L21 Fe2MnSi, double counting: fixed, bands: pbesol, kelvin: 600 | PBEsol+DMFT at 600 K with a fixed double counting | relative DMFT spectral weight of the magnetic ions at the poorer gap edge (taken as 0 for no gap or a gap set by a wide band): 0.00 %
Hf4BN2 in Cmcm | r2SCAN | modulus of rigidity: 130 GPa | tensile modulus: 326 GPa
Ni(NH3)2C2O4 in C2/m | r2SCAN+rVV10 | volume: 9.0 A^3/atom
Y5Ge6 in Cmmm | r2SCAN+rVV10 | density: 6.01 g/cm^3 | energy relative to the most stable decomposition products: 45 meV per atom | cohesive energy of the solid: 5.09 eV per atom | density of states at the Fermi energy: 0.38 per eV per atom
Li6Nb2O7 in P-1 | the RPA on formation and cohesion (on r2SCAN's orbitals) | atomisation energy per atom within the random phase approximation (RPA): 5.07 eV per atom | ACFDT-RPA formation energy: -2.42 eV per atom
rock-salt CaO in Fm-3m | AFQMC on cohesion (with the RPA's size correction) | auxiliary-field QMC cohesive energy E_coh: 5.522 eV per atom | relative correlation contribution to the cohesive energy: 33 % [experiment: cohesive energy 1062.1 kJ/mol (atomization enthalpy from thermochemical formation enthalpies)]
V5Pt in C2/m | r2SCAN | density: 9.21 g/cm^3 | energy relative to the most stable decomposition products: 49 meV per atom | density of states at the Fermi energy: 0.65 per eV per atom
ReNi in P4/mmm | r2SCAN | magnetization M: 0.00 μ_B/atom